First-principles data

Q: What does PBE+D3(BJ) give for monoclinic Ag5CuGe2 in Pm, #6?
A: The computed band-gap energy is 0.00 eV.

Task: estimate the LDA result for a sheet of NbSnS4.
Answer: D(E) averaged from about 0.2 eV below to about 0.2 eV above E_F 0.445 states/eV per atom

Q: What does PBE+D2 give for trigonal SnSi4C5 in P3m1, #156 (remark: doubtful: it includes the strain energy of another functional's geometry)?
A: The formation energy from the elements is 0.02 eV/atom.

Task: estimate the GFN1-xTB (tight binding) result for trigonal Mo4S5Se3 in P3m1, #156 (biaxially strained by -1% in the (0001) plane) (remark: doubtful: it relaxed to a cell whose proportions differ from the given one's by over 8%).
Answer: electron effective mass 0.83 mₑ

Q: What does GGA-PBEsol give for WC-type chromium monocarbide (biaxially strained by -3% in the (0001) plane)?
A: The D(E) averaged from about 0.2 eV below to about 0.2 eV above E_F is 0.272 states/eV per atom, the average Fermi velocity is 4.171 10⁵ m/s, the strain-induced change in total energy is 35.47 meV per atom and the mean in-plane normal stress in the tension-positive convention is -24.28 GPa.

Q: What does r2SCAN+D3(BJ) give for trigonal In2Ga6Te3Se5 in P3m1, #156?
A: The directionally averaged hole effective mass (harmonic mean) is 0.279 mₑ.

Task: estimate the HSEsol result for a sheet of CoCl2.
Answer: VBM depth below vacuum 7.75 eV

Q: What does LDA give for tetragonal lithium indate in P4/nmm, #129?
A: The elastic tensor component C33 is 269.8 GPa and the elastic tensor component C44 is 29.42 GPa.

Q: What does LDA give for monoclinic Cr3Se4 (uniaxial strain ε = +1% along [010])?
A: The average volume per atom is 18.1 A^3/atom.

Task: estimate the PBE+D3(BJ) result for trigonal Cd2AsBr in P3m1, #156 (remark: doubtful: the cell is unstable against strain in DFT).
Answer: elastic tensor component C11 40.53 GPa, elastic tensor component C12 53.51 GPa, elastic tensor component C13 13.47 GPa, elastic tensor component C33 35.98 GPa and elastic tensor component C44 3.54 GPa

Q: What does r²SCAN give for hexagonal Ba3BPO7 in P6_3mc, #186 (uniaxial strain ε = -0.75% along [0001])?
A: The computed band-gap energy is 3.88 eV.

Q: What does GGA-PBE give for tetragonal ScGaN2 in P4/mmm, #123 (uniaxial strain ε = -0.8% along [110])?
A: The mean lateral strain ε_lat is 0.228 %.